First-principles data

We ran DFT (r2SCAN) on cubic TiAu2Al in Fm-3m, no. 225 (at the lattice parameters of TiAu2In) and found that its average Fermi velocity is 4.362 10⁵ m/s.
When MoCu2 in P4/mmm is calculated with HISS (remark: doubtful), the average Fermi velocity is 7.874 10⁵ m/s.
When Heusler YAu2In in Fm-3m, no. 225 is calculated with WC (remark: doubtful), the average Fermi velocity is 8.367 10⁵ m/s.
We ran DFT (r2SCAN) on orthorhombic YRhC2 in Amm2, no. 38 (remark: doubtful) and found that its average Fermi velocity is 3.697 10⁵ m/s.
When tetragonal Zr2NiIn in P4/mmm, no. 123 is calculated with mBEEF, the average Fermi velocity is 3.122 10⁵ m/s.
We ran vdW-DF3-opt1 on tetragonal ZnAg in P4/nmm, no. 129 (remark: doubtful) and found that its average Fermi velocity is 11.46 10⁵ m/s.
When orthorhombic Zr2MgAl in Cmmm, no. 65 is calculated with hybrid DFT (HSE06) (remark: doubtful), the average Fermi velocity is 3.997 10⁵ m/s.
When cubic Ir3In in Pm-3m, no. 221 (at the lattice parameters of Pt3In) is calculated with r2SCAN+SOC (remark: doubtful), the average Fermi velocity is 2.739 10⁵ m/s.
We ran hybrid DFT (HSE06) on tetragonal AgYSn2 in P4/mmm, no. 123 (at the lattice parameters of MgYSn2) (remark: doubtful) and found that its average Fermi velocity is 7.660 10⁵ m/s.
When HfTiMoNi in P4mm is calculated with DFT (PBEsol) (remark: doubtful), the average Fermi velocity is 3.138 10⁵ m/s.
We ran rSCAN on trigonal Sn2SiC in P3m1, no. 156 (under uniaxial strain of +2% in the [0001] direction, other dimensions fixed) (remark: doubtful) and found that its average Fermi velocity is 3.540 10⁵ m/s.
When tetragonal Hf3Ag in P4/mmm, no. 123 is calculated with DFT (PBEsol) (remark: doubtful), the average Fermi velocity is 2.633 10⁵ m/s.
We ran DFT (PBEsol) on tetrataenite (NiFe) ((110) in-plane biaxial strain of +1.5%) (remark: doubtful) and found that its average Fermi velocity is 4.484 10⁵ m/s.
When L12 Ag3Mg in Pm-3m is calculated with rev-vdW-DF2 (remark: doubtful), the average Fermi velocity is 12.08 10⁵ m/s.
We ran OFR2 on tetragonal MgZr2Ti in P4/mmm, no. 123 (remark: doubtful) and found that its average Fermi velocity is 2.676 10⁵ m/s.
We ran DFT (r2SCAN) on hexagonal chromium(II) sulfide (CrS) in P63/mmc, no. 194 (remark: not the ground state; doubtful) and found that its average Fermi velocity is 2.846 10⁵ m/s.
We ran WC on tetragonal Pd2AgSn in P4/mmm, no. 123 (at the lattice parameters of Au2AgSn) (remark: doubtful) and found that its average Fermi velocity is 6.770 10⁵ m/s.
We ran DFT (PBEsol) on orthorhombic TaSi in Cmcm, no. 63 (remark: doubtful) and found that its average Fermi velocity is 5.560 10⁵ m/s.
When tetragonal Zr3Te in P4/mmm, no. 123 is calculated with r2SCAN+rVV10 (remark: doubtful), the average Fermi velocity is 3.213 10⁵ m/s.
When Ir2CdAl in P4/mmm (on the lattice of Ir2ZnAl) is calculated with WC (remark: doubtful), the average Fermi velocity is 7.900 10⁵ m/s.
We ran DFT-LDA on cubic Ca3Sn in Pm-3m, no. 221 (remark: doubtful) and found that its average Fermi velocity is 1.855 10⁵ m/s.
We ran optPBE-vdW on HfMg in P4/nmm (on the lattice of HfCd) (remark: doubtful) and found that its average Fermi velocity is 3.992 10⁵ m/s.
When CaZrCo2 in P4/mmm (on the lattice of CaZrIr2) is calculated with rSCAN (remark: doubtful), the average Fermi velocity is 3.168 10⁵ m/s.
When tetragonal TiPtAuLi in I-4m2, no. 119 (at the lattice parameters of TiPtAuCu) is calculated with hybrid DFT (HSE06), the average Fermi velocity is 3.799 10⁵ m/s.